Computed values

[r2SCAN] Y2TaNbGe2 (space group P-4m2): states at Fermi level with spin-orbit coupling = 0.31 per eV per atom
[r²SCAN+rVV10] orthorhombic TlCe2Se6 (space group Immm, #71): sizes of spin moments (with spin-orbit coupling, Ce) = 0.56 μB, net spin moment (with spin-orbit coupling) = 0.97 μB per formula unit